Task: estimate the ωB97M-V//ωB97X-D3(BJ) result for the gas-phase oxygen transfer TaHCp2 + N2O → TaH(O)Cp2 + N2 (remark: this method missed its lab check on transition metals' reaction enthalpies; strong spin-orbit coupling is left out).
Answer: reaction enthalpy at 298 K -473.6 kJ/mol, Gibbs energy of reaction at 100 °C and 1 bar -472.4 kJ/mol, Gibbs energy of reaction at 200 °C and 1 bar -472.1 kJ/mol, Gibbs energy of reaction at 300 °C and 1 bar -471.9 kJ/mol and Gibbs energy of reaction at 400 °C and 1 bar -471.6 kJ/mol

Task: estimate the ωB97M-V//ωB97X-D3(BJ) result for the gas-phase oxidative addition Rh(EtCp)(CO) + SiH2Cl2 → Rh(SiH2Cl)(EtCp)Cl(CO) (remark: this method missed its lab check on transition metals' reaction enthalpies).
Answer: reaction enthalpy at 298 K -151.6 kJ/mol, Gibbs energy of reaction at 100 °C and 1 bar -80.8 kJ/mol, Gibbs energy of reaction at 200 °C and 1 bar -61.1 kJ/mol, Gibbs energy of reaction at 300 °C and 1 bar -41.5 kJ/mol and Gibbs energy of reaction at 400 °C and 1 bar -21.9 kJ/mol

Task: estimate the ωB97M-V//ωB97X-D3(BJ) result for the vapor-phase conversion of Pt(CH₃)₂(CO)₂ and OH into Pt(CH₂)(CH₃)(CO)₂ and H₂O by an abstraction mechanism (remark: this method missed its lab check on transition metals' reaction enthalpies).
Answer: reaction enthalpy at 298 K -80.9 kJ/mol, Gibbs energy of reaction at 100 °C and 1 bar -82.8 kJ/mol, Gibbs energy of reaction at 200 °C and 1 bar -83.7 kJ/mol, Gibbs energy of reaction at 300 °C and 1 bar -84.7 kJ/mol and Gibbs energy of reaction at 400 °C and 1 bar -85.7 kJ/mol

Q: What does r2SCAN-D4//ωB97X-D3(BJ) give for the ligand redistribution RuOF₄(g) + AlI₃(g) → RuOF₃I(g) + AlFI₂(g) (remark: not checked against measurements)?
A: The reaction enthalpy at 298 K is -104.3 kJ/mol.

Q: What does CCSD(T)//ωB97X-D3(BJ) give for the gas-phase conversion of AlCl₃ to Al(CH₃S)Cl₂ via protonolysis by CH₃SH with release of HCl?
A: The reaction enthalpy at 298 K is 45.6 kJ/mol.

Task: estimate the CCSD(T)//ωB97X-D3(BJ) result for the ligand redistribution Sc(C₂H₅)₂Cl(g) + Zn(C₂H₅)₂(g) → Sc(C₂H₅)₃(g) + Zn(C₂H₅)Cl(g) (remark: not checked against measurements).
Answer: reaction enthalpy at 298 K 81.0 kJ/mol

Task: estimate the PBE0-D3(BJ)//ωB97X-D3(BJ) result for the gas-phase abstraction Mo(PhEt)2 + CH3 → Mo(cyclo[C(CHCH3)CHCHCHCHCH])(PhEt) + CH4 (PhEt: ethylbenzene) (remark: the same calculation in ωB97M-V missed its lab check on transition metals' reaction enthalpies).
Answer: reaction enthalpy at 298 K -74.0 kJ/mol

Q: What does PW6B95-D3(BJ)//ωB97X-D3(BJ) give for the ligand redistribution Al(C₂H₅)₂F(g) + Zn(C₂H₅)₂(g) → Al(C₂H₅)₃(g) + Zn(C₂H₅)F(g) (remark: not checked against measurements)?
A: The reaction enthalpy at 298 K is 86.0 kJ/mol.

Q: What does r2SCAN-D4//ωB97X-D3(BJ) give for the gas-phase reaction Hf(CH3)2Cp2 + Si(OH)3(Si(OH)3) → Hf(Si(OH)3)(CH3)2Cp + Si(OH)3(cyclo[CHCHCHCHCH]) (second reactant: a molecular model of an oxygen vacancy, which is an Si-Si bond; surface modeled: silica) (remark: not checked against measurements; the new group bends back onto the metal, which a surface may not allow)?
A: The reaction enthalpy at 298 K is 156.6 kJ/mol.

Q: What does CCSD(T)//ωB97X-D3(BJ) give for the ligand redistribution SnCl₄(g) + BBr₃(g) → SnBrCl₃(g) + BBr₂Cl(g) (remark: not checked against measurements)?
A: The reaction enthalpy at 298 K is -23.0 kJ/mol.

Q: What does PW6B95-D3(BJ)//ωB97X-D3(BJ) give for the gas-phase conversion of VOCl₃ to VO(OOH)Cl₂ via protonolysis by H₂O₂ with release of HCl (remark: the same calculation in ωB97M-V missed its lab check on transition metals' reaction enthalpies)?
A: The reaction enthalpy at 298 K is -3.3 kJ/mol.

Task: estimate the PBE0-D3(BJ)//ωB97X-D3(BJ) result for the vapour-phase ligand metathesis SiH(N(CH₃)₂)3 + SiH₂Cl₂ → SiHCl(N(CH₃)₂)2 + SiH₂ClN(CH₃)₂ (remark: not checked against measurements).
Answer: reaction enthalpy at 298 K -22.8 kJ/mol

Q: What does CCSD(T)//ωB97X-D3(BJ) give for the gas-phase ligand exchange NbI5 + SiCl4 → NbClI4 + SiCl3I (remark: not checked against measurements)?
A: The reaction enthalpy at 298 K is 17.4 kJ/mol.

Task: estimate the r2SCAN-D4//ωB97X-D3(BJ) result for the gas-phase protolysis TaCp(CO)4 + PH3 → Ta(PH2)(CO)4 + CpH (remark: the same calculation in ωB97M-V missed its lab check on transition metals' reaction enthalpies).
Answer: reaction enthalpy at 298 K 222.5 kJ/mol

Task: estimate the PBE0-D3(BJ)//ωB97X-D3(BJ) result for the gas-phase protolysis Pt(MeCp)(CH3)3 + CH₃SH → Pt(CH₃S)(CH₃)₃ + MeCpH (MeCpH: 1-methylcyclopentadiene) (remark: the same calculation in ωB97M-V missed its lab check on transition metals' reaction enthalpies).
Answer: reaction enthalpy at 298 K 74.2 kJ/mol

Task: estimate the PBE0-D3(BJ)//ωB97X-D3(BJ) result for the ligand redistribution TiF₄(g) + TiCl₄(g) → TiClF₃(g) + TiCl₃F(g) (remark: not checked against measurements).
Answer: reaction enthalpy at 298 K 4.3 kJ/mol